## a-InGaZnO₄ at a low density of 4.75 g/cm³, Ga atom (bonded to 4 O at 1.80 to 1.89 Å), defect-free, melt-quenched sample 3
HSE06 on r2SCAN geometries results
remark: such values missed their lab check; a learned potential made the glass
quadrupole coupling C_Q of ⁷¹Ga: 24.9 MHz